formula, case, method, remark, Bader charge of Si (ground state) [e], "Bader charge of Si (with the core hole, counting its charge) [e]"
pristine (0001) facet of β-phase Si₃N₄, "surface Si atom (bonded to 3 N, and to N of the adsorbate; 0.2 Å below the adsorbate-free surface's top heavy atom; one of 2 alike) beside intact adsorbed Ta(NtBu)(NEt2)3, adsorption density 0.67 nm⁻²", r2SCAN on r2SCAN+rVV10 geometries, "the surface is metastable, as it has a lower form", 3.03, 2.88